r2SCAN shifted to the HSE06 gap predicts that Ba2PoO4 (I4/mmm) has an onset of direct absorption at 10 per μm of 2.43 eV.